tetragonal MoSi₂ [I4/mmm, #139], cleavage along a (001) plane doped with Co at Mo sites, C11b structure, 2.44 Co per nm² or 1 per 4 primitive cells of the plane, neutral cell, cut between atomic planes 1.33 Å apart, with Si outermost on both sides, with Co in the crystal before cleaving / r²SCAN / q_Bader(Co): -0.15 e / d_min(Co-Si): 2.572 Å / magnetic moment on the Co atom: 1.12 μ_B / length increase ΔL perpendicular to the sheet: -0.05 Å
an extra Co atom in amorphous Y2O3, charge 0, mean over cells' lowest sites / r²SCAN (remark: a learned potential made the glass) / QTAIM charge of Co: 0.14 e / total spin moment M_tot: 1 μ_B
single interstitial Co atom in a-La₂Hf₂O₇, q = +2 e, averaged over the simulation cells / r²SCAN (remark: a learned potential made the glass) / Bader net charge qB of Co at the initial site of the migration path: 1.24 e / total magnetisation at the starting point of the migration path: 3 μ_B / nearest-neighbour distance of Co in the initial state of migration: 1.92 Å / initial-state strain energy of the glass matrix for migration: 3.12 eV